Calculated properties

We ran transition-state theory on rev-vdW-DF2//r2SCAN+rVV10 on bis(ethylcyclopentadienyl)ruthenium adsorbed on a full inhibitor layer of 1,3-diisopropylimidazol-2-ylidene (bound by IiPr → IiPr*; 1.3 per nm²), less one molecule per cell, on pristine Cu(111) (in-plane cell area 1.48 nm², pressure of the gas 10 Pa) (remark: not checked against measurements; with estimated vibrations) and found that its base-10 logarithm of the equilibrium fractional coverage of the intact adsorbate at 250 °C, without reactions is -5.3.

We ran transition-state theory on optB88-vdW//r2SCAN+rVV10 on the reaction Ru(acac)2(CO)2 → Ru(acac)2(CO)* + CO* (Ru(acac)2(CO)2 = bis(acetylacetonato)dicarbonylruthenium) at a full inhibitor layer of acetylacetone (enol) (bound by Hacac → C5H7O2* + ½ H2; 2.5 per nm²) on pristine Ru(0001) (in-plane cell area 1.57 nm², pressure of the gas 10 Pa) (remark: not checked against measurements; a higher saddle may lie on the way; from a constrained structure, not a true saddle; other bonds change too; the product can fall back, so it assumes a further step that takes 1 s; with estimated vibrations) and found that its log₁₀ of the net reaction rate per surface site (s⁻¹) at 150 °C, side reactions ignored is -18.1, its log₁₀ of the net reaction rate per surface site (s⁻¹) at 250 °C, side reactions ignored is -17.7 and its log₁₀ of the net reaction rate per surface site (s⁻¹) at 350 °C, side reactions ignored is -17.3.